Computed values

We ran r2SCAN+rVV10 on W2TeS3 in P-6m2 and found that its C11 is 225 GPa, its C12 is 53.7 GPa, its C13 is 10.7 GPa, its C33 is 49.7 GPa and its C44 is 15.6 GPa. When TaNb2Ru5B2 in P4/mbm is calculated with DFT (r2SCAN), the ⟨ε2^inter⟩ (800–2500 nm) is 14.